Computed values

According to SevenNet-l3i5 (machine-learned potential), Al2AsSb in P-4m2 (-3% uniaxial strain along [100]) has a volume of 26.9 Å³ per atom.